First-principles data

triclinic Mo3TaS4Se4 (space group P1), As-on-Se substitution (site 3 of 4), 1 in 8 / DFT (LDA) / DOS near E_F (about ±0.4 eV) 0.441 states/eV per atom
orthorhombic Al3RuNb8C4 (space group Imm2) / DFT-HSE06 / DOS near E_F (about ±0.4 eV) 0.305 states/eV per atom
trigonal Zr2Y3N4 (space group P-3m1), neutral antisite Zr on the Y sublattice (6-fold site), 36-atom cell / DFT-HSE06 / DOS near E_F (about ±0.4 eV) 0.300 states/eV per atom
orthorhombic ordered Hf0.25Zr0.75Bi (space group Pmmn), Mg-on-Bi substitution (site 1 of 3), 1 in 16 / DFT-PBEsol / DOS near E_F (about ±0.4 eV) 0.618 states/eV per atom